CH3CH2I* → CH2CH2I* + H* on Rh(111) already carrying 3.0 × 10¹⁴ CH2CHCH2/cm² (cell cross-section 1.01 nm^2) was studied in rev-vdW-DF2 (remark: this method missed its lab check on clean surfaces' barriers), where its forward barrier E_a,fwd, referenced to the adsorbed reactant equals 1.02 eV and its ΔΔE_TS (covered − clean, each vs. gas phase) equals 1.19 eV.
Within r2SCAN+rVV10//rev-vdW-DF2, CH3CH(CH3)OH(ads) → CH3C(CH3)OH(ads) + H(ads) on MeCp-covered Ru(0001) (1.9 MeCp/nm²) (cell cross-section 1.59 nm^2) (remark: the same calculation in rev-vdW-DF2 missed its lab check on clean surfaces' barriers) is found to have a forward barrier E_a,fwd, referenced to the adsorbed reactant of 0.92 eV.
Within optB88-vdW//rev-vdW-DF2, CHC(C)O* → CCO* + CH* on Ir(100) (remark: the same calculation in rev-vdW-DF2 missed its lab check) is found to have a forward barrier E_a,fwd, referenced to the adsorbed reactant of 0.75 eV.